First-principles data

PBEsol run on In4Ga2PAs5 (Pmm2), neutral vacancy on the indium sublattice (site 3 of 4), 24 atoms per supercell, pure elements as reference finished: defect formation energy = 3.33 eV
PBEsol run on tetragonal Fe2B (I4/mcm), neutral iron on the boron site, 24-atom supercell, Fe-rich conditions (remark: doubtful) finished: defect formation energy = 1.71 eV
HSE06 run on RuBr3 (P63/mcm), neutral Br vacancy, 24-atom cell, Ru-rich (remark: doubtful: it includes the strain energy of another functional's geometry) finished: defect formation energy = 0.80 eV
WC run on ordered LiCl0.5Br0.5 (P-4m2), neutral vacancy on the chlorine sublattice, 32 atoms per supercell, pure elements as reference (remark: doubtful: it includes the strain energy of another functional's geometry) finished: defect formation energy = 4.58 eV
HSE06 run on Hf2Co3Si4 (P2_1/c), neutral vacancy on the cobalt sublattice (6-fold site), 36 atoms per supercell, pure elements as reference (remark: doubtful: it includes the strain energy of another functional's geometry) finished: defect formation energy = 1.53 eV
PBEsol+D3 run on Lu2Si2O7 (P41212), neutral O vacancy (site 3 of 4), 44-atom cell, from the pure elements (remark: doubtful: it includes the strain energy of another functional's geometry) finished: defect formation energy = 5.78 eV
vdW-DF3-opt2 run on Cd2HgTe3 (P3m1), neutral vacancy on the cadmium sublattice (site 4 of 4), 36 atoms per supercell, pure elements as reference (remark: doubtful: it includes the strain energy of another functional's geometry) finished: defect formation energy = 2.19 eV
PBEsol run on Li5PS (P4/mmm), neutral vacancy on the sulfur sublattice, 56 atoms per supercell, pure elements as reference finished: defect formation energy = 4.36 eV
r²SCAN+SOC run on HfTi4C2N3 (C2/m), neutral vacancy on the nitrogen sublattice (next to 2 Hf and 4 Ti), 30 atoms per supercell, pure elements as reference (remark: doubtful: it includes the strain energy of another functional's geometry) finished: defect formation energy = 3.16 eV
PBEsol run on Mg3La4Ag (P4/mmm), neutral native lanthanum interstitial, 32 atoms per supercell, pure elements as reference finished: defect formation energy = 1.88 eV
rev-vdW-DF2 run on MoPtNi4 (F-43m), neutral molybdenum on the nickel site, 24 atoms per supercell, pure elements as reference (remark: doubtful: it includes the strain energy of another functional's geometry) finished: defect formation energy = 0.94 eV
HSE06 run on Sc3Te4 (Cmmm), neutral Te vacancy (4-fold site), 28-atom cell, Sc-rich (remark: doubtful: it includes the strain energy of another functional's geometry) finished: defect formation energy = 1.45 eV
PET-OMAD-S (machine-learned potential) run on Hf2Zr2CN3 (R-3m), neutral vacancy on the hafnium sublattice, 32 atoms per supercell, pure elements as reference finished: defect formation energy = 3.09 eV
HSE06 run on Sc2PdAg (P4/mmm), neutral Sc-on-Ag antisite, 32-atom cell, from the pure elements (remark: doubtful: it includes the strain energy of another functional's geometry) finished: defect formation energy = 1.24 eV
r2SCAN run on TaWSi4 (C2/m), neutral B interstitial, 36-atom cell, from the pure elements finished: defect formation energy = 0.68 eV
LDA run on MgHf4InN2 (P-6m2), neutral Hf-on-In antisite, 32-atom cell, from the pure elements (remark: doubtful: it includes the strain energy of another functional's geometry) finished: defect formation energy = 1.02 eV
r²SCAN+rVV10 run on ScPdNiGa (F-43m), neutral Sc-on-Pd antisite, 32-atom cell, from the pure elements finished: defect formation energy = 1.66 eV
PBEsol run on NaYO2 (C2/c), neutral vacancy on the oxygen sublattice (6-fold site), 32 atoms per supercell, pure elements as reference finished: defect formation energy = 6.66 eV
WC run on PbCdSnS3 (P3m1), neutral cadmium on the lead site, 24 atoms per supercell, pure elements as reference (remark: doubtful: it includes the strain energy of another functional's geometry) finished: defect formation energy = 0.30 eV
BEEF-vdW run on Zr4NiS8 (C2/m), neutral carbon interstitial, 26 atoms per supercell, pure elements as reference (remark: doubtful: it includes the strain energy of another functional's geometry) finished: defect formation energy = 4.99 eV
HSE06 run on CaCuZnAl (R3m), neutral vacancy on the calcium sublattice, 32 atoms per supercell, pure elements as reference (remark: doubtful: it includes the strain energy of another functional's geometry) finished: defect formation energy = 2.29 eV
r2SCAN run on ZrTiZn4 (F-43m), neutral Ti-on-Zr antisite, 24-atom cell, from the pure elements finished: defect formation energy = 0.37 eV
r2SCAN run on Ga8As3Sb5 (Pm), neutral Sb vacancy (site 1 of 5), 32-atom cell, from the pure elements (remark: doubtful: a label or description may not fit the structure that was computed) finished: defect formation energy = 2.82 eV
HSE06 run on K3BP2 (C2/c), neutral vacancy on the phosphorus sublattice, 24 atoms per supercell, pure elements as reference finished: defect formation energy = 3.70 eV